| crystal | case | theory | remark | result |
|---|---|---|---|---|
| the aqueous oxidation of the Si-Si bond of Si(SiH3)2(OH)-SiH3 (a cluster model of silicon) by H2O2 with F⁻ | 3 further explicit waters, etchant at 1 mol/L, its parts already together, multistep oxidation | ωB97M-V/SMD//B3LYP-D4 | this method missed its lab check | gas-phase electronic part of the Gibbs energy barrier at 25 °C -30.9 kJ/mol; continuum solvation part of the Gibbs energy barrier at 25 °C 63.8 kJ/mol; zero-point part of the Gibbs energy barrier at 25 °C -5.9 kJ/mol; thermal enthalpy part of the Gibbs energy barrier at 25 °C 1.2 kJ/mol; entropic (-TΔS) part of the Gibbs energy barrier at 25 °C 49.9 kJ/mol |
| reaction Ni(tmeda)Cl2* → Ni(tmeda)Cl* + Cl* on Ni/Si-terminated NiSi(111) | tmeda: tetramethylethylenediamine | harmonic transition-state theory on optB88-vdW//rev-vdW-DF2 | the same calculation in rev-vdW-DF2 missed its lab check on barriers; it probably has a faster way to split; further bonds break past the saddle | log10 of the forward rate constant in s⁻¹ (200 °C) 11.5; log10 of the forward rate constant in s⁻¹ (300 °C) 11.7; log10 of the forward rate constant in s⁻¹ (400 °C) 11.8; log10 of the backward rate constant in s⁻¹ (300 °C, per site at unit coverages) -4.2; log10 of the reaction probability per collision from the gas (300 °C) 0.0 |
| amorphous-phase In$_2$O$_3$ | O atom (bonded to 4 In; 3.03 Å from the defect) at an O vacancy (charge 0; the missing O was bonded to 3 In; nearest metals In at 1.5 Å, In at 1.8 Å, In at 3.0 Å, In at 3.6 Å and In at 3.7 Å) | r2SCAN meta-GGA | not checked against measurements; a learned potential made the glass; with the core hole its sign may differ | initial-state O 1s binding-energy shift (relative to its element's mean in the defect-free film) 0.29 eV; initial-state O 1s binding-energy shift (relative to the same atom without the defect) -0.04 eV |
| an extra K atom in amorphous AlN | charge +1, mean over cells | r²SCAN+rVV10 on r²SCAN geometries | not checked against measurements; a learned potential made the glass; a lower path may be missing | barrier to migrate 10 Å from its lowest site 4.53 eV |
| non-crystalline Ga-Zn oxide of metal composition Ga:Zn = 5:1 | Ga atom (neighbours O at 1.81, 1.82, 1.84 and 1.92 Å; nearest metal Ga at 2.95 Å; 2.69 Å from the defect) at an O vacancy holding two H (charge +1; as unbonded H and H on metal; the missing O was bonded to 3 Ga; nearest metals Ga at 1.7 Å, Ga at 2.1 Å, Ga at 2.5 Å, Ga at 3.0 Å and Ga at 3.4 Å) | HSE06 on r²SCAN geometries | a learned potential made the glass; this form is never the stable one in HSE06 | net s spin on the atom (in its PAW sphere) -0.002 electrons; net p spin on the atom (in its PAW sphere) -0.003 electrons; net d spin on the atom (in its PAW sphere) -0.001 electrons |
| Zr(NEtMe)4 adsorbed on Si(100)-(2×1), with one OH and one H on each dimer, and every OH on the same side of the row | non-dissociative adsorption, θ = 0.42 nm⁻² | r²SCAN+rVV10 | not checked against measurements; at best metastable, as a reacted form is lower in r2SCAN+rVV10 | adsorption energy (negative if bound) -1.10 eV |
| surface decomposition of SiICH3* to SiCH3* + I* on the Si termination of tetragonal-phase WSi2(112) | - | rev-vdW-DF2 | this method missed its lab check; the saddle is mainly another motion than the bond's breaking | activation barrier from the adsorbed reactant 0.13 eV |
| SiMe3(NEt2) adsorbed on hydroxylated monoclinic ZrO2(-111), with 4.5 bridging OH per nm² | coverage 0.75 per nm², intact | r²SCAN+rVV10 | - | deformation energy of the surface 0.18 eV; deformation energy of the adsorbate 0.08 eV; interaction energy of the deformed adsorbate and surface -1.18 eV; nonlocal dispersion term of the adsorption energy -0.56 eV |